DFT results

| Compound | Symmetry | System | Theory | Remark | Result |
|---|---|---|---|---|---|
| TiCu2Al | P63/mmc | - | r²SCAN | - | a-axis length 4.107 Å; cell length c 7.587 Å; density 6.050 g cm⁻³; mean nearest-neighbour (NN) spacing 2.482 Å; closest atom–atom distance 2.447 Å |
| (100)-oriented BaPdO<sub>3</sub> surface | No. 12 | 4.9-Å-thick slab | HSE | - | mean nearest-neighbour (NN) spacing 2.125 Å; slab thickness between the outermost nuclei 2.998 Å; closest atom–atom distance 2.000 Å |
| Zr2ZnAl | I4/mmm | - | GGA-PBEsol | - | DOS within ~0.4 eV of E<sub>F</sub> 0.733 states/eV per atom |
| (110)-oriented NiZnAl<sub>4</sub> surface | No. 141 | 6.1-Å-thick slab | HSE | - | WF 4.54 eV |
| HfRe<sub>2</sub> | No. 194 | - | vdW-DF-C09 | doubtful: it includes the strain energy of another functional's geometry | formation energy -0.36 eV atom⁻¹ |
| W<sub>5</sub>Si<sub>3</sub> | No. 15 | Ag-for-W substitution (15-fold site), substitution level 1/20 | r²SCAN | - | DOS within ~0.4 eV of E<sub>F</sub> 0.516 states/eV per atom |
| (11-20)-oriented Ba<sub>2</sub>SeTe surface | No. 166 | 19.0-Å-thick slab | HSE | - | mean nearest-neighbour (NN) spacing 3.297 Å; slab thickness between the outermost nuclei 17.13 Å; closest atom–atom distance 3.179 Å |
| CaZnAsH | No. 166 | - | r²SCAN+SOC | doubtful: it includes the strain energy of another functional's geometry | formation energy -0.81 eV atom⁻¹ |
| La<sub>4</sub>Cu<sub>8</sub>As<sub>5</sub>P | No. 5 | - | HSE | - | theoretical band gap 0.00 eV |
| MnRhCoZn | No. 216 | - | GAM | doubtful: it includes the strain energy of another functional's geometry | formation energy -0.09 eV atom⁻¹ |
| La<sub>3</sub>IrO<sub>7</sub> | No. 63 | - | vdW-DF-cx | - | DOS within ~0.4 eV of E<sub>F</sub> 0.433 states/eV per atom; spin polarization ratio near the Fermi energy -29.94 %; largest single-site spin moment (m<sub>max</sub>) 0.930 μB |
| (001)-oriented Sc<sub>8</sub>Ta surface | No. 139 | 6.7-Å-thick slab | HSE | - | WF 3.12 eV |
| In<sub>3</sub>GaAl<sub>4</sub>N<sub>6</sub>P<sub>2</sub> | No. 8 | - | GGA-PBEsol | - | formation energy -0.50 eV atom⁻¹ |
| BaCoTaO<sub>5</sub> | No. 15 | - | PBEsol+DMFT | - | long-time d-shell moment in the paramagnet (maximum over sites) 3.692 μB; largest instantaneous d-electron local moment 3.729 μB |
| LaAu<sub>6</sub> | No. 15 | neutral La on the Au site (site 2 of 3), 28-atom supercell, Au-rich conditions | r²SCAN+SOC | doubtful: it includes the strain energy of another functional's geometry | formation energy 2.36 eV |
| Sc<sub>3</sub>Co<sub>2</sub>Zn<sub>3</sub> | No. 157 | Al-for-Zn substitution, substitution level 1/9 | r²SCAN | - | DOS within ~0.4 eV of E<sub>F</sub> 0.784 states/eV per atom |